α-cristobalite SiO2(101) with 4.9 single silanols per nm², etch step (*O)3SiF + CF4(g) → (*O)2SiF2 + *OCF3 (CF4 breaking the Si-O back bond), 1.63 nm² cell | HSE06-D3(BJ)//r2SCAN+rVV10 with a CCSD(T) cluster correction (remark: not checked against measurements) | energy of adsorption before reaction (negative = favourable) -0.17 eV | ΔE (separated reactants → product) 0.45 eV
Si(001)-(2×1):H surface with SB steps of the nonrebonded type, bare only at the reaction site, reaction C2H2(g) → C2H2* (addition to dangling bonds; one C atom bonds to each site) at two neighbouring atoms of a step's edge (bare Si and bare Si), 4.73 nm² cell | rev-vdW-DF2//r2SCAN+rVV10 (remark: not checked against measurements; one of the step's bonds has already formed) | ΔE$_{ads}$ before reaction (negative if bound) -0.89 eV